First-principles data

formula	system	functional	remark	energy above the monoclinic phase [meV per formula unit]
non-polar orthorhombic Hf<sub>0.5</sub>Zr<sub>0.5</sub>O<sub>2</sub> (space group Pbcn) doped with 37.5 cat.% Sn	fully relaxed, single Sn<sub>12</sub>Hf<sub>10</sub>Zr<sub>10</sub>O<sub>64</sub> SQS	HSE06 on r2SCAN+rVV10 geometries	not checked against measurements; the monoclinic phase is strongly distorted	-30.2
tetragonal (P42/nmc) HfO<sub>2</sub> doped with 25 at.% Ge (cation basis)	fully relaxed, single Hf<sub>24</sub>Ge<sub>8</sub>O<sub>64</sub> SQS	DFT (LDA)	the same calculation in r2SCAN+rVV10 missed its lab check; the monoclinic phase is strongly distorted; the tetragonal cell is distorted, and is tetragonal only on average	8.4
non-polar orthorhombic HfO<sub>2</sub> (space group Pbcn) doped with 18.8 cat.% Ge	fully relaxed, single Hf<sub>26</sub>Ge<sub>6</sub>O<sub>64</sub> SQS	HSE06 on r2SCAN+rVV10 geometries	not checked against measurements; the monoclinic phase is strongly distorted	11.9
tetragonal P42/nmc phase of ZrO<sub>2</sub> with 12.5% Si on cation sites, the dopants filling neighbouring cation planes one after another, planes normal to the polar phase's c axis	fully relaxed Zr<sub>28</sub>Si<sub>4</sub>O<sub>64</sub> supercell	DFT (LDA)	the same calculation in r2SCAN+rVV10 missed its lab check; the monoclinic phase is strongly distorted	-87.3
antipolar orthorhombic (Pbca) ZrO2 with Ge on 12.5% of the cation sites, with the dopants filling adjacent cation planes in turn, normal to the polar phase's b axis	stress-free, Zr28Ge4O64 cell	DFT (LDA)	not checked against measurements; the monoclinic phase is strongly distorted	69.7
non-polar orthorhombic Hf<sub>0.5</sub>Zr<sub>0.5</sub>O<sub>2</sub> (space group Pbcn) doped with 37.5 cat.% Ti	fully relaxed, single Ti<sub>12</sub>Hf<sub>10</sub>Zr<sub>10</sub>O<sub>64</sub> SQS	DFT (r2SCAN)	not checked against measurements	15.5
antipolar orthorhombic (Pbca) ZrO2 with Si on 12.5% of the cation sites	stress-free, one quasi-random Zr28Si4O64 cell	HSE06 on r2SCAN+rVV10 geometries	not checked against measurements; the monoclinic phase is strongly distorted; a more distorted form of the stress-free monoclinic phase is lower	103.2
Si-doped antipolar orthorhombic Pbca HfO<sub>2</sub> with 18.8% of the cation sites occupied by Si	fully relaxed, single Hf<sub>26</sub>Si<sub>6</sub>O<sub>64</sub> SQS	DFT (LDA)	not checked against measurements; the monoclinic phase is strongly distorted	96.2
tetragonal (P42/nmc) Hf<sub>0.5</sub>Zr<sub>0.5</sub>O<sub>2</sub> doped with 25 at.% Ge (cation basis)	fully relaxed, single Hf<sub>12</sub>Zr<sub>12</sub>Ge<sub>8</sub>O<sub>64</sub> SQS	DFT (PBEsol)	the same calculation in r2SCAN+rVV10 missed its lab check; the monoclinic phase is strongly distorted; the tetragonal cell is distorted, and is tetragonal only on average	6.2
antipolar orthorhombic (Pbca) HfO2 with Si on 12.5% of the cation sites, with the dopants filling adjacent cation planes in turn, normal to the polar phase's b axis	stress-free, Hf28Si4O64 cell	HSE06 on r2SCAN+rVV10 geometries	not checked against measurements; the monoclinic phase is strongly distorted	153.7
t-phase ZrO<sub>2</sub> (P42/nmc) with 18.8% Nd (cation-site basis) and 4.69% compensating O vacancies (O-site basis)	fully relaxed, single Zr<sub>26</sub>Nd<sub>6</sub>O<sub>61</sub> SQS	DFT (LDA)	the same calculation in r2SCAN+rVV10 missed its lab check; the tetragonal cell is distorted, and is tetragonal only on average; nearer to cubic than to tetragonal	-108.4
tetragonal (P42/nmc) Hf0.5Zr0.5O2 with Al on 9.38% of the cation sites and P on 9.38% of the cation sites	stress-free, one quasi-random Hf13Zr13Al3P3O64 cell	DFT (LDA)	the same calculation in r2SCAN+rVV10 missed its lab check; the tetragonal cell is distorted, and is tetragonal only on average	-85.1